Calculated properties

According to WC, Cd<sub>2</sub>Sn<sub>2</sub>AsP<sub>3</sub> (C2, monoclinic) (remark: doubtful: the gap is so narrow that the bands may be crossed or inverted) has a calculated E<sub>g</sub> of 0.13 eV.
At the HSE06 hybrid DFT level, Ga2 S1 Se1 Te1 (Cc, No. 9) shows a calculated E<sub>g</sub> of 2.79 eV.
According to DD-r2SCANH, LiHgI<sub>3</sub> (C2/m, monoclinic) has a calculated E<sub>g</sub> of 3.32 eV.
At the SG4 level, Ge<sub>4</sub>Si<sub>3</sub>C (Pm, monoclinic) shows a calculated E<sub>g</sub> of 0.00 eV.
According to r2SCAN+rVV10+SOC, BaAuZn2Ga (I4mm) has a calculated E<sub>g</sub> of 0.00 eV.
At the HISS level, In3GaTe4 (Cmcm) shows a calculated E<sub>g</sub> of 0.56 eV.
At the DD-r2SCANH level, Sn<sub>3</sub>TeSe<sub>5</sub> (R3, rhombohedral) shows a calculated E<sub>g</sub> of 1.00 eV.
At the DFT-LDA level, YScInN<sub>3</sub> (Imm2, orthorhombic) shows a calculated E<sub>g</sub> of 1.10 eV.
According to SCAN, SiO<sub>2</sub> (C222<sub>1</sub>, orthorhombic) (under 6 GPa pressure) has a calculated E<sub>g</sub> of 6.56 eV. When SiO2 (phase not stated) at ambient pressure is measured, the band gap is 9.0 eV (300 K).
According to DFT (PBEsol), cubic CdSe (F-43m, cubic) (+3% strain along [111], no Poisson relaxation) has a calculated E<sub>g</sub> of 0.34 eV. Experiment gives unstrained CdSe (zincblende, F-43m) a band gap of 1.7 eV (300 K).
According to HSE06 hybrid DFT, ZrHf<sub>3</sub>Al<sub>2</sub>C<sub>2</sub> (P3m1, trigonal) has a calculated E<sub>g</sub> of 0.00 eV.
At the HSE06 hybrid DFT level, Y<sub>4</sub>Ir<sub>2</sub>AgAuC<sub>2</sub> (I4/mmm, tetragonal) shows a calculated E<sub>g</sub> of 0.00 eV.
According to HSE06 hybrid DFT, Mn<sub>2</sub>Pt<sub>3</sub> (I4/mmm, tetragonal) (remark: not the ground state) has a calculated E<sub>g</sub> of 0.00 eV.
According to PBE0-1/3, AgCuSc<sub>2</sub>Se<sub>4</sub> (I-4, tetragonal) (under 4 GPa pressure) has a calculated E<sub>g</sub> of 3.53 eV.
At the HSE06 hybrid DFT level, Ca<sub>2</sub>MgCo<sub>2</sub> (Immm, orthorhombic) shows a calculated E<sub>g</sub> of 0.00 eV.
At the DD-RSH-CAM level, Na<sub>2</sub>Sb<sub>2</sub>STe<sub>2</sub>Se (P1, triclinic) shows a calculated E<sub>g</sub> of 1.02 eV.
According to AM05, WZr<sub>4</sub>TiN<sub>6</sub> (P4mm, tetragonal) has a calculated E<sub>g</sub> of 0.00 eV.
According to r2SCAN50, Cu<sub>2</sub>CdSnSe<sub>2</sub>S<sub>2</sub> (Fmm2, orthorhombic) has a calculated E<sub>g</sub> of 3.69 eV.
At the HSE06 hybrid DFT level, L10 AuCu (-1.6% uniaxial deformation along [001]) shows a calculated E<sub>g</sub> of 0.00 eV.
According to r2SCAN meta-GGA, Ta<sub>4</sub>W<sub>2</sub>Ru<sub>3</sub> (P-3m1, trigonal) has a calculated E<sub>g</sub> of 0.00 eV.
According to HISS, InGa<sub>2</sub>AlAs<sub>4</sub> (R3m, rhombohedral) has a calculated E<sub>g</sub> of 1.41 eV.
According to HSEsol, Ge<sub>4</sub>AsP<sub>3</sub> (I4mm, tetragonal) has a calculated E<sub>g</sub> of 0.00 eV.
According to HSE06 hybrid DFT, CaSn<sub>2</sub>Te<sub>3</sub> (Immm, orthorhombic) has a calculated E<sub>g</sub> of 0.93 eV.
At the DD-RSH-CAM level, Rb<sub>2</sub>AcYTe<sub>2</sub>S<sub>2</sub> (P2/m, monoclinic) shows a calculated E<sub>g</sub> of 3.27 eV.